{"compound": "α-Ga₂O₃ (R-3c) containing 2.6×10²¹ cm⁻³ substitutional Cl on O sites (4.17% site fraction)", "system": "periodically repeated neutral dopants, lattice constants fixed at the undoped r2SCAN values, no SOC", "method": "HSE06 on r2SCAN geometries", "remark": "this method missed its lab check", "rigid-band conductivity effective mass of the pure host at the same free-electron density [m_e]": 0.513, "unscreened Drude plasma frequency of the pure host with equivalent rigid-band electron doping [eV]": 2.64}
{"compound": "Al1 Sb1", "space_group": "No. 216", "system": "substitutional P impurity at the Sb site, charge state q = 0", "method": "PBEsol (partly with r2SCAN force constants) + T-matrix", "remark": "not checked against measurements", "lowest-lying phonon scattering resonance frequency, phase-shift derived, sharp or broad [THz]": 2.9}
{"compound": "luzonite Ga₃AlAs₄", "system": "Pd interstitial, ordered phase of the alloy", "method": "DD-RSH-CAM", "nearest-neighbor Pd-Al distance (charge state +1) [angstrom]": 2.54, "nearest-neighbor Pd-Al distance (charge state 0) [angstrom]": 2.44}
{"compound": "silicon-doped c-BN (F-43m) (Si on 1.56% of B sites, 1.3×10²¹ Si atoms per cm³)", "system": "periodically repeated neutral dopants, lattice constants fixed at the undoped r2SCAN values, no SOC", "method": "DFT (r2SCAN)", "remark": "the same calculation in HSE06 missed its lab check", "computed doped-minus-undoped band gap difference using the host-like band edges [eV]": -0.123}